Calculated properties

r2SCAN+U gives PbCo₂(HPO₃)₃ (space group Cm) a distance to the convex hull of 14 meV atom⁻¹, a mass per unit volume of 4.50 g/cc and a spin-orbit-corrected formation energy per atom of -1.689 eV/atom.
r2SCAN+U predicts that Sr₂TaVO₆ (space group I4/m) has a volume of 12.4 Å³/atom.
r2SCAN + spin-orbit coupling gives p-type transport in indium fluoride (space group Pm3̄m) a S (600 K, doping 1e+18 cm⁻³) of 906 μV/K, a S (600 K, doping 1e+19 cm⁻³) of 708 μV/K, a S (600 K, doping 1e+20 cm⁻³) of 509 μV/K and a S (600 K, doping 1e+21 cm⁻³) of 311 μV/K.
HSE06 + spin-orbit coupling gives Cs₂SnAs₂ (space group Ibam) a Seebeck coefficient along a at zero doping and T = 900 K of -39 μV/K, an intrinsic Seebeck coefficient along the b axis at 900 K of 91 μV/K and a Seebeck coefficient Sc of the undoped material at 900 K of -670 μV/K.